DFT results

Within r2SCAN molecular dynamics, the recoil ejection of SiBr from the surface of H-passivated Si(111) (one H per top-layer Si) after substitution of Br for H at 0.9 nm⁻² (kick along the outward normal to the group SiBr as a whole, which has 3 Si-Si bonds to the surface and whose Si lies 2.26 Å below the highest atom, 1.15 nm² cell at 0 K) (remark: not checked against measurements; it's so stretched that it may come apart) is found to have an estimated outward kinetic energy of the ejected SiBr after a recoil of 18.78 eV of 7.35 eV.